DFT results

GW (G0W0@r2SCAN) predicts that HfBa2OS3 [Immm, #71] has a calculated band gap of 3.08 eV.
rMGGAC predicts that GaFe2 [P-3m1, #164] has a density of states within about 0.2 eV of the Fermi level of 0.295 states/eV per atom, a mean Fermi velocity of 6.966 10⁵ m/s, a spin polarisation near the Fermi level of 14.51 % and a largest spin moment on one atom of 2.674 μB.
LAK predicts that Rb2ZnGeSe4 [P42/mcm] has a calculated band gap of 0.72 eV.
r²SCAN gives SnSrO3 [Imma, #74] (uniaxial strain ε = +1.2% along [010]) a mean electron effective mass of 0.33 m_e.